Calculated properties

Formula & Symmetry & Case & experiment & Method & Remark & Result \\
\hline
Pt2CuSn & P4/mmm & - & - & DFT (r2SCAN) & - & energy of formation -0.3 eV per atom \\
Cd$_3$O$_5$Si(100) surface & P$\bar{4}$3m & - & - & DFT (r2SCAN) & perhaps lowered by a distortion & surface energy 0.9 J/m² \\
ordered ZnTe$_{0.5}$S$_{0.5}$ & Cm & - & ZnTe0.5S0.5 (alloy): band gap 2.36 eV & hybrid DFT (HSE06) & - & calculated band gap 2.1 eV \\
Mn6FeZnN2 & P4/mmm & double counting: fixed, kelvin: 600 & - & r2SCAN+DMFT at 600 K with a fixed double counting & - & magnetic ions' share of the states at the poorer edge of the gap by DMFT, taken as 0 if there is no gap or a wide band sets it 0.00 % \\